Calculated properties

DFT-r2SCAN run on GeHfO3 (R3m, #160), vanadium at the Hf position, 1 out of 9 finished: total spin moment per cell = 1 μ_B, maximum site-projected spin moment = 0.971 μ_B
DFT (LDA) run on LaYAl2 (P4/mmm), (110) surface, 20.6 Å film finished: electron work function = 3.28 eV